Task: estimate the r2SCAN+rVV10 result for the band of the Si-O stretch of OH bonded to Si (the lower in wavenumber of 2 such; one mode per cell) at the reacting site after the step O-SiMe3* + ZrCp(NMe2)3 → O-Zr(C5H5)(NMe2)2* + SiMe3(NMe2) (earlier: SiMe3(NMe2) binds at O-H and loses NMe2 as HNMe2) on low-cristobalite SiO2(101) (single-silanol coverage: 4.9 nm⁻²) (1.6 nm² cell) (remark: not checked against measurements; the product may have lower forms).
Answer: infrared intensity (per cell, field normal to the surface) 30 km/mol